Sc4La4Sb3As (space group Amm2) by r²SCAN => density of states within about 0.4 eV of the Fermi energy 0.904 states/eV per atom
InNiGaF6 (space group #149) by r²SCAN => G_VRH 14.81 GPa, aggregate Young's modulus Y (VRH) 39.91 GPa, highest spin magnetic moment among all atomic sites 1.754 μ_B, isotropic Poisson ratio (VRH) 0.347, isotropic aggregate VP 3.877 km s⁻¹, transverse elastic wave velocity in the polycrystal 1.876 km s⁻¹
VCo4Si5 (space group P3m1) by HSE12s+SOC => calculated band gap 0.00 eV
NbCo2Ag (space group #225) by r²SCAN => density ρ 9.839 g/cm³, average nearest-neighbor distance 2.595 Å, cell length a 5.992 Å, average Ag-site bond length (8 nearest neighbors) 2.595 Å
NaLi2IrH6 (space group #164) by LDA (remark: without LO-TO splitting) => ω_max(Γ) 2104 cm-1
Pt8Ge (space group I4/mmm) by AM05 => density of states within about 0.2 eV of the Fermi energy 1.050 states/eV per atom
Fe3CoNi8 (space group #65), (001)-plane biaxial strain: +1.5%, cell clamped out of plane by HSE => density of states within about 0.4 eV of the Fermi energy 0.216 states/eV per atom, spin polarization near the Fermi level 1.30 %, highest spin magnetic moment among all atomic sites 3.492 μ_B, E_strained − E_unstrained 5.754 meV/atom, average in-plane stress (σxx + σyy)/2 (tensile > 0) 5.362 GPa
CaLa3Se4 (space group Cmmm) by HSE06+SOC => calculated band gap 0.00 eV
PtF2 (space group #136) by AM05 (remark: doubtful: a missing or small moment may come from starting with too little spin, or none) => density of states within about 0.2 eV of the Fermi energy 0.750 states/eV per atom
B7As3Sb4 (space group #146), -3.6% (0001) biaxial strain by vdW-DF-cx => calculated band gap 0.70 eV
C6H2Br4 (space group #14) by rVV10 => average volume per atom 17.2 A^3/atom
Cd4SnSe5 (space group I4/mmm), +1.5% uniaxial strain along [110] by GGA-PBEsol => density of states within about 0.2 eV of the Fermi energy 0.167 states/eV per atom, E_strained − E_unstrained 1.361 meV/atom, σ (uniaxial, tension positive) 1.378 GPa
RuNi2Pt2Pd (space group #123), +1% (001) biaxial strain by GGA-PBEsol => cell length a 2.717 Å, unit-cell parameter c 10.78 Å, density ρ 14.92 g/cm³, average nearest-neighbor distance 2.613 Å, d_min(Ru–first shell) 2.696 Å, maximum distance from Ru to its first-shell neighbors 2.717 Å
Ba2OTe (space group #129), -3% (001) biaxial strain by rSCAN => median optical transition energy 5.973 eV
WPt3 (space group #123) by r²SCAN => density ρ 20.80 g/cm³, average nearest-neighbor distance 2.745 Å, cell length a 2.773 Å, unit-cell parameter c 7.987 Å, average Pt-site bond length (12 nearest neighbors) 2.804 Å
WReSeS3, sheet by SOGGA => calculated band gap 0.00 eV